DD-PBE0 on HSE06 geometries predicts that a W interstitial defect (Wᵢ) in gallium(III) nitride (charge +1, spin 1/2, about Cs symmetry, nucleus: Ga with 4 N at 1.89 to 1.98 Å and 1 W at 2.71 Å, 2.71 Å from the atom with the most spin) (remark: the isotropic part lacks core polarization) has a ⁶⁹Ga isotropic hyperfine coupling of -13.6 MHz and an anisotropic part (A∥ − a_iso)/2 of the ⁶⁹Ga hyperfine interaction of 2.53 MHz.